Calculated properties

When yttrium thallium zirconium telluride (Y3Tl3ZrTe8) (R-3m) is calculated with rMS-RPBEl, the E_f is -1.06 eV/atom.